crystal  symmetry  case  method  remark  result
KNaS  Pnma  Tb on Na's site  r²SCAN with HSE06 band edges  further charges may be stable; 4f levels left out  (+/2+) double donor level above the valence band 2.66 eV; (+/2+) double donor level below the conduction band 0.96 eV
Ag₂PO₃F  #15  point defect V_F  r²SCAN with HSE06 band edges  -  (0/+) donor level above the valence band 1.55 eV; (0/+) donor level below the conduction band 1.13 eV; (-/0) acceptor level above the valence band 1.71 eV; (-/0) acceptor level below the conduction band 0.96 eV
AgMg₂InTe₄  #121  point defect F_Te  r²SCAN+rVV10 with HSE06 band edges  -  PL band width W(300 K) for hole capture by the 0 state 0.43 eV
α-Sr₃(PO₄)₂  #166  point defect V_Sr, 6c lattice site at (0, 0, 0.21) in reduced coordinates  r²SCAN with HSE06 band edges  further charges may be stable  zero-phonon energy for electron capture at a centre of charge -1 5.76 eV; Franck–Condon shift for electron capture at charge -1 1.76 eV; mean phonon energy ħω for electron capture at q = -1 74 meV; classical barrier for nonradiative electron capture in the -1 charge state 2.28 eV; luminescence peak if a centre of charge -1 captures an electron radiatively 4.00 eV; PL FWHM (300 K, electron capture, initial charge -1) 0.90 eV
CdIn₂GeAs₄  #121  point defect Mg_In, Δμ at the growth limit of lowest defect ΔHf  r²SCAN+rVV10 with HSE06 band edges  -  midgap formation energy 0.49 eV
(001)-oriented DyZn₂ surface  #74  2 Zn termination above Dy  r²SCAN  -  Δz of surface Zn (positive away from the slab center) -0.15 Å
Ga₂GeSe  #122  point defect Geᵢ  r²SCAN with HSE06 band edges  -  (+/2+) double donor level above the valence band 0.62 eV; (+/2+) double donor level below the conduction band 0.57 eV; (0/+) donor level above the valence band 0.72 eV; (0/+) donor level below the conduction band 0.48 eV; (2-/0) transition level above the valence band 0.91 eV; (2-/0) transition level below the conduction band 0.29 eV
monoclinic HfO₂  #14  Ba_Hf-Al_Hf  HSE06  -  net spin magnetic moment ms at defect charge -3 0 μB